DFT results

crystal; space group; system; method; remark; E_surf [J/m²]
Y3Ru; Pnma, no. 62; (010) slab; r2SCAN meta-GGA; -; 1.1
Sc3IrC4; C2/m; (010) surface; r2SCAN meta-GGA; -; 2.0
MgSiAsP; I212121, no. 24; (012) slab; r²SCAN+rVV10; -; 0.9
MgGa; I41/a, no. 88; (110) slab; DFT (PBEsol); -; 0.8
WC-type molybdenum monophosphide; -; (30-31) slab; r2SCAN meta-GGA; -; 2.3
Ba2Ag2O5; Pna21, no. 33; (011) slab; r²SCAN+U+rVV10; -; 0.8
MoBe3; R-3m; (0001) surface; r2SCAN meta-GGA; -; 2.5
CrTaO4; I41md; (100) surface; r2SCAN meta-GGA; -; 1.1
MnSc2O4; Fd-3m, no. 227; (100) slab; r2SCAN meta-GGA; -; 1.3
germanium ditelluride (GeTe2); I-42d, no. 122; (100) slab; r²SCAN+rVV10; -; 0.4
Na3OBr; Pm-3m; (100) surface; r2SCAN meta-GGA; -; 0.4
monoclinic Cr3Te4; -; (20-1) slab; r2SCAN meta-GGA; -; 0.3
ordered Hf0.875Zr0.125O2; P1, no. 1; (10-1) slab; r2SCAN meta-GGA; -; 1.4
Ba4Nb4O11; P4/mmm, no. 123; (113) slab; r2SCAN meta-GGA; -; 1.4
OsGe2; C2/m; (110) surface; r2SCAN meta-GGA; -; 1.4
manganous sulfide (MnS); P63/mmc, no. 194; (20-23) slab; r2SCAN meta-GGA; -; 0.7
Ti5AlSb2; I4/mcm; (100) surface; r2SCAN meta-GGA; -; 1.6
MgTaN2; I41/amd; (100) surface; r2SCAN meta-GGA; -; 1.5
silicon chloride trifluoride (SiClF3); Cmc21, no. 36; (100) slab; r²SCAN+rVV10; -; 0.1
cubic Ca3PCl3; -; (100) slab; r2SCAN meta-GGA; -; 0.4
ordered Hg0.4Cd0.4Zn0.2Te; I-4m2, no. 119; (001) slab; r²SCAN+rVV10; -; 0.2
Ba5Bi2O2; P4/mmm, no. 123; (102) slab; r²SCAN+rVV10; may be polar; 0.7
MnFeCo2; Fm-3m, no. 225; (100) slab; r2SCAN meta-GGA; -; 2.6
Ba(BrO3)2; Fdd2; (110) surface; r2SCAN meta-GGA; -; 0.3
cotunnite-type CaH2; Pnma; (011) surface; r2SCAN meta-GGA; -; 0.7
GdZnGe; P63/mmc; (10-14) surface; r2SCAN meta-GGA; -; 1.2
Y3Pt; Pnma, no. 62; (010) slab; r2SCAN meta-GGA; -; 1.1
RaAlSi5O2N7; P1, no. 1; (021) slab; r2SCAN meta-GGA; may be polar; 2.1
Hf2Co; I4/mcm, no. 140; (310) slab; r2SCAN meta-GGA; -; 2.1
GdPdZn; Pnma; (100) surface; r2SCAN meta-GGA; -; 1.3
V8Cr; I4/mmm, no. 139; (110) slab; r2SCAN meta-GGA; -; 2.5
K2NaAlO3; C2/m; (20-1) surface; r2SCAN meta-GGA; perhaps lowered by a distortion; 0.6